Simulation summary

Compound; Space group; System; Functional; Remark; Result
NH4At; P-43m, no. 215; (110) surface, 15.4-Å-thick slab; PET-MAD-S 1.6 (machine-learned potential); -; γ_surf 0.1 J/m²
CoNi4Cu3; P3m1; Ag substituting for Cu (next to 3 Co and 9 Cu), 16.7% Ag; TASK; doubtful: differences from other cells or methods may come from unequal k-meshes, smearings or other settings; net spin magnetic moment per cell 8.814 μB
Mg3Ir2RhGa3; P-62m, no. 189; -; DFT-PBEsol; -; minimum optical phonon frequency ω_min at the Γ point (imaginary modes negative) 74.66 cm-1
PbCd3Se2Te2; Amm2, no. 38; (010) surface, 5.0-Å-thick slab; DFT (LDA); doubtful: it includes the strain energy of another functional's geometry; γ_surf 0.4 J/m²